We ran PBEsol on r²SCAN geometries on Os migration by the vacancy mechanism in Ti (P63/mmc) (on Ti's site, paired with a vacancy of Ti) (remark: not checked against measurements) and found that its binding energy of the solute–vacancy pair (positive values mean binding) is 0.31 eV. We ran LAK on r²SCAN geometries on a Zn atom (bonded to 4 O; 2.55 Å from the defect) at an O vacancy with one H 2.2 Å away (charge -1; as H on metal; the missing O was bonded to 1 In, 1 Ga and 1 Zn; the metals nearest to the vacant site are In at 1.6 Å, Ga at 1.7 Å, Zn at 2.5 Å, Zn at 2.7 Å and Ga at 3.7 Å) in amorphous InGaZnO4 (remark: such values missed their lab check; a learned potential made the glass; metals trap two of the electrons, and in HSE06 such forms are almost never as stable as charge +1) and found that its ⁶⁷Zn quadrupole coupling C_Q (eQV_zz/h) is 35.1 MHz. We ran ωB97X-D3(BJ) on Rh(CH2CHCH2)(CO)2 + PH3 → RhH(CH2CHCH2)(PH2)(CO)2 (gas phase, oxidative addition) (remark: a species has a lower, rearranged form) and found that its r(P···H) in the product (cleaved bond) is 2.55 angstrom, its Mayer bond order (MBO) of the cleaved P–H bond in the product is 0.08, its interatomic distance R(Rh-P) of the newly created bond in the product is 2.38 angstrom, its Mayer bond order (MBO) of the newly formed Rh–P bond in the product is 0.89, its interatomic distance R(Rh-H) of the newly created bond in the product is 1.57 angstrom and its Mayer bond order (MBO) of the newly formed Rh–H bond in the product is 0.80. We ran r²SCAN+rVV10 on r²SCAN geometries on amorphous SiOₓ (x = 1.75) containing one interstitial Ni atom (q = -1 e, Fermi level in mid-gap, arithmetic mean over the global-minimum sites of the cells) (remark: not checked against measurements; the glass is a bond-switching model) and found that its insertion energy relative to bulk Ni is 3.39 eV and its solution energy (atomic Ni reference) is -1.46 eV. When the reaction HCl* + O* → OH* + Cl* on Al/Cu-terminated θ-CuAl2(101) is calculated with harmonic transition-state theory on rev-vdW-DF2 (remark: this method missed its lab check on barriers), the common logarithm of the rate constant of the forward reaction in s⁻¹ per site, at 200 °C and unit coverages is 10.9, the common logarithm of the rate constant of the forward reaction in s⁻¹ per site, at 300 °C and unit coverages is 11.0, the common logarithm of the rate constant of the forward reaction in s⁻¹ per site, at 400 °C and unit coverages is 11.0 and the log10 of the backward rate constant in site⁻¹ s⁻¹ at 300 °C and unit coverages is 5.3. We ran hybrid DFT (HSE06) on Cr on Ga's site in zinc-blende GaP (F-43m) (in its lowest form at each charge) (remark: not checked against measurements) and found that its acceptor ionization energy (0/-) is 0.94 eV, its dε(0/-1)/dP, referenced to the VBM is 14 meV/GPa and its linear pressure coefficient of E_CBM − ε(0/-1) is -34 meV/GPa. Experiment gives GaP (F-43m) a defect level above the valence band of 1125 meV (for Cr, acceptor, Cr3+ (d3)). We ran r²SCAN+rVV10 on the reaction PH2C(CH3)3(g) → PH2* + C(CH3)3* (dissociative adsorption) at the two atoms of one dimer (bare Si and bare Si) on otherwise Cl-covered Si(001) with a (2×1) reconstruction (surface cell area 2.36 nm²) (remark: not checked against measurements) and found that its energy of adsorption before reaction, with negative values for bound states is -2.06 eV and its reaction energy relative to the separated reactants is -2.49 eV. When gaseous NbF5(NHMe2) (name: (dimethylamine)pentafluoroniobium) is calculated with r²SCAN-D4//ωB97X-D3(BJ) (remark: not checked against measurements; an electronic state is unsure), the vertical electron affinity EA_v is 0.53 eV. When the reaction C(CH3)3* → H* + CH2C(CH3)2(g) (β-hydride elimination; the group's β H atom goes to the As atom that bore the alkyl) at two atoms of one trimer (As-C(CH3)3 and bare As) on otherwise clean GaAs(111)B-2×2 (1.66 nm² cell) is calculated with HSE06-D3(BJ)//r²SCAN+rVV10 (remark: not checked against measurements; other bonds change too), the desorption energy of the gas-phase product is 0.43 eV. When a Zn atom (bonded to 5 O; 3.35 Å from the defect) at interstitial H (charge +1; as a hydroxyl; nearest metals Zn at 2.5 Å, Zn at 2.6 Å, Zn at 2.6 Å, Zn at 2.7 Å and Zn at 2.9 Å) in amorphous indium-zinc oxide (1:2 In:Zn) is calculated with HSE06 on r²SCAN geometries (remark: such values missed their lab check; a learned potential made the glass), the ⁶⁷Zn quadrupole coupling C_Q (eQV_zz/h) is -8.4 MHz. We ran RPBE ΔSCF on r²SCAN+rVV10 geometries on an N atom (bonded to C and W) of intact adsorbed W(NtBu)2(NMe2)2 on clean NiSi(010) slab (Miller indices referred to the Pnma cell with b shortest) (0.44 nm⁻² coverage) (remark: its lab check passed, but had no case like this; the thin slab distorts; the surface is metastable, as it has a lower form; partly dissociated, with a bond stretched by over 18%) and found that its EB(N 1s) (EF = 0, calibrated to one experimental line) is 397.36 eV. When Li migration by the vacancy mechanism in Ti2AlC (P63/mmc) (on Al's site, paired with a vacancy of Al) is calculated with DFT (r2SCAN) (remark: not checked against measurements; a structure wasn't relaxed in its final electronic state; activation energies built on it missed their lab check), the activation energy for migration within the (001) plane is 0.79 eV and the energy of the highest solute–vacancy exchange transition state above the lowest-energy solute–vacancy pair is 0.48 eV. When the added Ni atom (originally bonded to 4 Cl) carrying 1 Br (the surface has 1 Cl fewer) on NiCl2(10-14) + 1 NiCl2 unit (surface unit cell of 1.44 nm²) is calculated with r²SCAN+rVV10, the Bader charge of the Ni atom is 1.00 e, the outward displacement of the Ni atom is 0.70 angstrom, the length of the shortest bond between Ni and a surface atom is 2.14 angstrom and the number of bonds still linking the Ni atom to the surface is 2. When Ca on Hf's site next to N on O's site in monoclinic HfO2 (P21/c) (charge +1, spin 1, on the O site with 3 Hf at a mean 2.08 Å, about C1 symmetry, nucleus: O with 1 N at 1.26 Å, 2 Hf at 2.30 to 2.36 Å and 1 Ca at 2.43 Å, 1.26 Å from the atom with the most spin) is calculated with hybrid DFT (HSE06), the ¹⁷O A_iso is -20.6 MHz, the anisotropic ¹⁷O hyperfine coupling constant b (A∥ = a + 2b) is 20.6 MHz, the nuclear quadrupole coupling constant of ¹⁷O is -8.53 MHz, the η_EFG is 0.12, the integrated spin magnetization in the atom's Voronoi volume is 0.455 electrons and the s-projected spin magnetization within the atom's PAW sphere is 0.007 electrons. When an In atom (neighbours O at 2.04, 2.07, 2.14, 2.18 and 2.38 Å; nearest metal Ga at 2.91 Å; 3.25 Å from the defect) at an O vacancy (charge +2; the missing O was bonded to 1 In and 2 Ga; nearest metals Ga at 2.1 Å, Ga at 2.4 Å, Ga at 2.8 Å, In at 3.2 Å and Ga at 3.4 Å) in amorphous indium-gallium oxide (1:2 In:Ga) is calculated with DFT (r2SCAN) (remark: such values missed their lab check, which had only other elements; a learned potential made the glass; includes a lasting rearrangement of the glass), the ¹¹⁵In quadrupole coupling C_Q (eQV_zz/h) is 427 MHz and the quadrupolar asymmetry is 0.62. We ran RPBE//r²SCAN+rVV10 on the reaction 1/2 S2(g) → S(surface) on C54-TiSi2(001), restructured from the clean surface, after adsorbing 7.7 S per nm² (surface unit cell of 1.57 nm²) (remark: not checked against measurements; a rebuilt layer, which a real surface needn't reach) and found that its mean differential reaction energy over the range from zero to this coverage is -1.98 eV and its average reaction energy from 5.1 per nm² to this coverage is -1.42 eV. When solid Os(C6H8)(C6H6) (C6H8 has SMILES C1=CCCC=C1) (molecular crystal, space group P212121, 4 formula units per primitive cell, hypothetical crystal structure derived from that of the Ru analogue) is calculated with PBE0-D4//rev-vdW-DF2 (remark: the same calculation in rev-vdW-DF2 missed its lab check on differences between like compounds; melting and decomposition are ignored; this method overstates metal-organics' vapor pressures, on average over tenfold), the log10 of the vapor pressure in Pa at 25 °C is 0.5, the log10 of the vapor pressure in Pa at 50 °C is 1.7, the log10 of the vapor pressure in Pa at 100 °C is 3.6, the log10 of the vapor pressure in Pa at 150 °C is 5.0 and the temperature for a sublimation pressure of 1 Torr is 333 K. We ran optB86b-vdW on few-layer MoS2 (N = 6) with AbA BcB AbA CaC BcB CaC stacking (atomic planes listed from the bottom, A/B/C for anions and a/b/c for cations) (remark: not checked against measurements) and found that its distance between neighboring atomic planes at the interface of layers 1 and 2 from the bottom is 3.037 angstrom, its distance between neighboring atomic planes at the interface of layers 2 and 3 from the bottom is 3.036 angstrom, its distance between neighboring atomic planes at the interface of layers 3 and 4 from the bottom is 3.035 angstrom, its distance between neighboring atomic planes at the interface of layers 4 and 5 from the bottom is 3.036 angstrom and its distance between neighboring atomic planes at the interface of layers 5 and 6 from the bottom is 3.038 angstrom. When Mo–O bond cleavage in MoO2(OH)-OMoO2OH (a cluster model of MoO3) by HCl in aqueous solution (reactants plus 3 explicit H2O, preformed etchant complex conc. 1 M, incoming group attaches to the metal first) is calculated with ωB97M-V/SMD//B3LYP-D4 (remark: this method missed its lab check; includes the metal's uptake of water; the metal may hold too few waters; forms with a further bridge, which can be much lower, were left out), the Gibbs energy change ΔG for forming the prereaction complex from the separated reactants at 25 °C is -10.7 kJ mol⁻¹, the free energy of the Mo–Cl bond-forming transition state TS1 relative to the isolated reactants at 25 °C is 5.4 kJ mol⁻¹, the ΔG(INT) relative to isolated reactants (bond unbroken, new metal-bound group other than H₂O, T = 25 °C) is -19.1 kJ mol⁻¹, the ΔG(TS2, Mo–O cleavage + H transfer) vs. separated reactants at 25 °C is 21.7 kJ mol⁻¹ and the ΔG of the product complex vs. separated reactants (25 °C) is 3.9 kJ mol⁻¹. When Ce_Mg-doped MgZnO2 (Pmc21) at 6.25% site fraction, 1.3×10²¹ Ce/cm³ (ordered alloy supercell, periodic charge-neutral doping, pristine r2SCAN lattice constants, SOC not included) is calculated with TASK on r²SCAN geometries (remark: not checked against measurements), the calculated intrinsic band gap of the host material is 3.779 eV. We ran rev-vdW-DF2 on the elementary step CH3CH(CH3)OH* ⟶ CH3C(CH3)OH* + H* on a Ru(0001) surface precovered with 1,5-cyclooctadiene at 1.3 nm⁻² (1.59 nm² cell, cod: 1,5-cyclooctadiene) (remark: this method missed its lab check on clean surfaces' barriers; the clean surface's cell may differ in width) and found that its transition-state energy relative to that on the clean surface, both referenced to the gas phase is 0.16 eV. When an O atom (bonded to 2 In and 2 Zn; 2.57 Å from the defect) at an O vacancy holding two H (charge 0; as two H on metals; the missing O was bonded to 1 In, 1 Ga and 2 Zn; nearest metals Ga at 1.8 Å, Zn at 2.1 Å, In at 2.4 Å, Zn at 2.6 Å and Ga at 3.3 Å) in amorphous In-Ga-Zn oxide (In:Ga:Zn = 1:1:4) is calculated with DFT (r2SCAN) (remark: not checked against measurements; a learned potential made the glass; with the core hole its sign may differ), the O 1s binding energy shift in the initial-state approximation, relative to the O mean in the pristine film is 0.62 eV and the change in the atom's initial-state O 1s binding energy on introducing the defect is -0.18 eV. We ran BEEF-vdW + harmonic transition-state theory on rescaled rev-vdW-DF2 geometries and vibrations on outward diffusion of N at the Si-terminated NbSi2(10-12) surface (1.0 N atoms/nm², from its most stable site up to 2.15 Å deep to that on the surface) (remark: not checked against measurements) and found that its log₁₀(k/s⁻¹) at 200 °C is 8.1, its log₁₀(k/s⁻¹) at 300 °C is 9.0 and its log₁₀(k/s⁻¹) at 400 °C is 9.6. We ran PBEsol ΔSCF on r²SCAN+rVV10 geometries on a surface O atom (bonded to O and 3 La; 2.7 Å below the adsorbate-free surface's top heavy atom) beside reacted ClF3 (split into ClF2 (on La) and F (on La)) on hydroxylated (0001) surface of hexagonal La2O3 with 10.0 OH groups per nm² (0.83 nm⁻² coverage) (remark: its lab check passed, but had no case like this; one of several forms of this termination; the surface is metastable, as it has a lower form; other products may be lower; a little less sure, as it converged slowly) and found that its binding energy Eb of the oxygen 1s level with respect to the vacuum level of the surface without adsorbates (calibrated to one measured line) is 535.21 eV. When an O atom (bonded to 2 In and 1 Zn; 1.64 Å from the defect) at an O vacancy holding two H (charge +2; as one H on metal and a hydroxyl; the missing O was bonded to 3 In; nearest metals In at 1.9 Å, In at 2.3 Å, In at 2.7 Å, Zn at 3.3 Å and Zn at 3.4 Å) in amorphous In-Zn oxide (In:Zn = 1:1) is calculated with DFT (r2SCAN) (remark: not checked against measurements; a learned potential made the glass; includes a lasting rearrangement of the glass; without the cell's charged background, about 0.2 eV higher per unit of positive charge; with the core hole its sign may differ), the O 1s binding energy shift in the initial-state approximation, relative to the O mean in the pristine film is 0.36 eV and the change in the atom's initial-state O 1s binding energy on introducing the defect is 0.29 eV. When the gas-phase dissociation TePhCl⁺ → TeCl + Ph⁺ is calculated with ωB97M-V//ωB97X-D3(BJ) (remark: not checked against measurements), the E_diss at 0 K is 2.82 eV. We ran DD-PBE0 on HSE06 geometries on Co incorporated on the Zr sublattice (Co(Zr)) in monoclinic ZrO2 (charge +2, spin 5/2, about C1 symmetry, nucleus: Zr with 7 O at 2.02 to 2.28 Å, 3.93 Å from the atom with the most spin) (remark: hardly checked against measurements for such a metal; a lower, rearranged state exists; the ground state is unsure; the isotropic part lacks core polarization) and found that its ⁹¹Zr anisotropic hyperfine coupling constant b (A∥ = a + 2b) is -0.14 MHz. We ran PBEsol + harmonic transition-state theory on rescaled r²SCAN geometries and vibrations on an additional B atom in a-Ti42Si8N50 (averaged over cells, tunneling neglected) (remark: not checked against measurements; a most stable site has a host atom moved to another place, and a lower one may have been missed; mostly host atoms move at a saddle, so the prefactor is poor; the glass itself settled at a site, which makes this unsure; a cell of the glass isn't fully settled; the settled glass's own saddles weren't calculated, which makes the barrier unsure; an unconverged hop may be higher; for H in metallic glasses such barriers are mostly above the measured ones; a learned potential made the glass; may be off by several orders of magnitude) and found that its log10 diffusivity (m²/s, 25 °C) is -56.2, its log10 diffusivity (m²/s, 100 °C) is -46.2 and its log10 diffusivity (m²/s, 400 °C) is -28.6. When the gas-phase protolysis Ru(acac)2(CO)2 + HCl → Ru(acac)Cl(CO)2 + Hacac (Hacac: acetylacetone (enol), acac: acetylacetonate) is calculated with ωB97M-V//ωB97X-D3(BJ) (remark: this method missed its lab check on transition metals' reaction enthalpies), the enthalpy change of the reaction at 298 K is 68.5 kJ mol⁻¹, the ΔGr at 1 bar and 100 °C is 44.0 kJ mol⁻¹, the ΔGr at 1 bar and 200 °C is 36.9 kJ mol⁻¹, the ΔGr at 1 bar and 300 °C is 29.9 kJ mol⁻¹ and the ΔGr at 1 bar and 400 °C is 23.0 kJ mol⁻¹. We ran r²SCAN+rVV10 on a neutral S atom on Si's site in clean Si(001) 2×1 (surface cell area 2.36 nm²) (remark: its electronic state is in doubt; the reference's carrier lies at the surface, so it depends on that one's depth) and found that its ⟨d(S–host)⟩, layer 3, under a dimer row is 2.38 angstrom and its mean S–host bond length in the fourth atomic layer (between the dimer rows) is 2.46 angstrom. We ran r²SCAN on HSE06 geometries on the C-Mg pair (C(B)–Mg(B)) in c-BN (charge -1, spin 1/2, about C1 symmetry, nucleus: Mg with 4 N at 1.82 to 1.84 Å, part of the defect, 2.61 Å from the atom with the most spin) (remark: this charge is never the stable one) and found that its ²⁵Mg NQCC is -4.60 MHz and its integrated spin magnetization in the atom's Voronoi volume is 0.005 electrons. We ran DD-PBE0 on HSE06 geometries on the Sc-Si pair (Sc(Si)–Si(C)) in 4H-SiC (No. 186) (4H polytype, charge 0, spin 1/2, on the quasi-cubic site of C and the quasi-cubic site of Si, about C3v symmetry, nucleus: C with 4 Si at 1.87 to 1.90 Å, 3.22 Å from the atom with the most spin, mean of 3 alike) and found that its isotropic HFCC for ¹³C is 11.7 MHz, its dipolar part of the ¹³C hyperfine interaction, (A∥ − A_iso)/2 is 3.47 MHz and its integrated spin magnetization in the atom's Voronoi volume is 0.033 electrons.